DFT results

r2SCAN+rVV10 with PBEsol's Born charges and ε∞ predicts that perovskite-type RbNbO3 [Amm2] (remark: this method missed its lab check; the perovskite cell is probably only metastable; a very soft mode makes the permittivity uncertain along one axis; the soft mode is very sensitive to the pseudopotentials; the cell is polar, so this may be a frozen ferroelectric's response; one mode may be slightly unstable) has an ε_s (at 0 K) of 411.0.